First-principles data

Within DFT (PBEsol), orthorhombic ZnMgSeTe (Pmm2) ((001)-plane biaxial strain: +1.5%) is found to have a directional harmonic mean hole mass ⟨1/mh*⟩⁻¹ of 0.311 m0, an energy difference ΔE with respect to the unstrained lattice of 1.863 meV per atom and a mean in-plane stress (negative in compression) of 0.762 GPa.
tetragonal SnZnNiRu (P4mm) was studied in DFT (PBE), where its density equals 9.711 g/cm³, its average nearest-neighbor distance equals 2.656 Å, its a-axis length equals 3.179 Å, its c-axis lattice parameter equals 5.819 Å and its mean Ru-site bond distance (CN = 13) equals 2.839 Å.
A 2D slab of MoSe₂ (molybdenum diselenide) was studied in DFT (PBEsol), where its electron affinity χ equals 3.77 eV.
TaMo (Cmmm) was studied in r2SCAN meta-GGA, where its N(E) within ~0.4 eV of EF equals 0.746 states/eV per atom.
Within MACE-MPA-0 (machine-learned potential), trigonal HgZn₃SeSTe₂ (P3m1) is found to have a ΔEf of -0.45 eV per atom.
cubic AuCo₃ (Pm3̄m) was studied in optB88-vdW, where its N(E) within ~0.2 eV of EF equals 1.035 states/eV per atom, its Fermi velocity averaged over the Fermi surface equals 3.489 10⁵ m/s, its spin polarisation near the Fermi level equals -73.58 % and its largest atomic spin magnetic moment equals 1.628 μB.
MgSn2CdS4 (Cmmm) (at 6 GPa) was studied in LAK, where its N(E) within ~0.2 eV of EF equals 0.122 states/eV per atom.
Within DFT (PBE), monoclinic SiGe₅N₈ (Pm) (remark: doubtful) is found to have a directional harmonic mean hole mass ⟨1/mh*⟩⁻¹ of 8.617 m0.